Simulation summary

When electron transport in C12H10Br4Hg2N4 in P-1, triclinic is calculated with r²SCAN+SOC, the Seebeck coefficient at 900 K (doping 1e+18 per cm³) is -729 μV/K, the Seebeck coefficient at 900 K (doping 1e+19 per cm³) is -531 μV/K, the Seebeck coefficient at 900 K (doping 1e+20 per cm³) is -331 μV/K and the Seebeck coefficient at 900 K (doping 1e+21 per cm³) is -119 μV/K. When holes in ZrSe2 in P63mc is calculated with HSE06+SOC, the Seebeck coefficient at 900 K (doping 1e+18 per cm³) is 321 μV/K, the Seebeck coefficient at 900 K (doping 1e+19 per cm³) is 421 μV/K, the Seebeck coefficient at 900 K (doping 1e+20 per cm³) is 238 μV/K and the Seebeck coefficient at 900 K (doping 1e+21 per cm³) is 82 μV/K.